Crystal & Space group & Case & Functional & Remark & Result & measured \\
\hline
tetragonal Cs3H2F & No. 139 & (110) face, 12.2 Å film & WC & - & ionization potential 2.8 eV & - \\
hexagonal WCoGe & No. 189 & - & DFT (r2SCAN) & - & magnetic moment per atom 0.5 Bohr magnetons per atom & - \\
Ta2GaC MAX phase & P63/mmc & Ge substituting for Ga, 1 in 8 & hybrid DFT (HSE06) & doubtful & ΔE_sub 0.4 eV & - \\
Hf3Au5 & P4/mmm & (110) surface, 4.9 Å film & r2SCAN+rVV10 & - & vacuum work function 4.4 eV & - \\
trigonal TiTa2Mo6 & No. 162 & manganese incorporated on the molybdenum sublattice (MnMo), 1 in 18 & DFT-LDA & - & density of states N(E) averaged over approximately EF ± 0.4 eV 0.686 states/eV per atom & - \\
W5S7Se3 & - & antimony incorporated on the sulfur sublattice (SbS) (site 3 of 7) in a sheet, 1 in 14 & DFT (r2SCAN) & - & calculated max. energy gap near EF 1.504 eV; calculated highest occupied to lowest unoccupied eigenvalue gap 0.145 eV & - \\
PdNi4 & - & (110)-oriented film, about 9 Å thick ({100} on the underlying cubic axes) & DFT (r2SCAN) & - & vacuum work function 4.9 eV & - \\
Ca2Pd2Cu & Immm & (100) surface, 8.5 Å film & DFT (r2SCAN) & - & γ_surf 1.0 J/m2 & - \\
PbSnSSe & Cm & - & DFT (PBEsol) & - & bulk modulus B0 35 GPa & - \\
WReS4 & Cm & sheet, 2 layers & MS-PBEl & - & vacuum work function 4.2 eV & - \\
Cd2Zn3S4Se & I-4m2 & - & MACE-MPA-0 (machine-learned potential) & - & G_VRH 23.69 GPa; Young's modulus (Voigt–Reuss–Hill average) 62.57 GPa; stiffness matrix element C11 97.10 GPa; stiffness matrix element C12 27.67 GPa; stiffness matrix element C13 48.84 GPa; stiffness matrix element C33 79.06 GPa & - \\
rhombohedral Sc2Te3 & No. 167 & - & DFT (PBEsol) & - & bulk modulus B0 52 GPa & - \\
trigonal Ba3Y2MoO9 & No. 164 & - & hybrid DFT (HSE06) & - & calculated max. energy gap near EF 3.174 eV; calculated highest occupied to lowest unoccupied eigenvalue gap 3.174 eV & - \\
Cu2MoSe4 & I-42m & sheet, 4 layers & rVV10 & - & conduction band minimum below the vacuum level 4.5 eV & - \\
tetragonal La2Zn4GaAl3 & No. 115 & neutral zinc antisite on the lanthanum site (ZnLa), 30-atom cell, from the pure elements & DFT (r2SCAN) & - & formation enthalpy 4.3 eV & - \\
tetragonal SrNiGe3 & No. 107 & (100) face, 6.5 Å film & hybrid DFT (HSE06) & - & calculated band gap 0.0 eV & - \\
NiAs-type ScTe & P63/mmc & - & DFT (r2SCAN) & - & cell length a 4.142 Å; unit cell dimension c 6.909 Å & a = 4.12, c = 6.748 Å (NiAs type, 298 K) \\
orthorhombic MnCo & No. 51 & (100) face, 7.8 Å film & MEAM (force field) & - & γ_surf 1.6 J/m2 & - \\
HfTi2SiC4 & P3m1 & Zr substituting for Ti (site 1 of 2), 1 in 8 & hybrid DFT (HSE06) & - & ΔE_sub 0.3 eV & - \\
hexagonal TaCu2 & No. 191 & - & hybrid DFT (HSE06) & - & density of states N(E) averaged over approximately EF ± 0.4 eV 0.242 states/eV per atom & - \\
post-perovskite NaNiF3 & - & - & DFT (r2SCAN) & not the ground state; doubtful: two programs disagree under PBEsol & calculated max. energy gap near EF 3.102 eV; calculated highest occupied to lowest unoccupied eigenvalue gap 3.102 eV & - \\
monoclinic BaSrPbS4 & No. 11 & - & DFT (r2SCAN) & - & formation enthalpy -1.5 eV/atom & - \\
tetragonal AgAlTe2 & No. 122 & titanium incorporated on the aluminum sublattice (TiAl), 1 in 8 & DFT (r2SCAN) & - & M_tot per cell 1 μ_B; largest local magnetic moment (spin contribution) 0.962 μ_B & - \\
rhombohedral Mg3Pd4Sb & No. 166 & gallium incorporated on the antimony sublattice (GaSb), 1 in 4 & hybrid DFT (HSE06) & - & density of states N(E) averaged over approximately EF ± 0.4 eV 0.248 states/eV per atom & - \\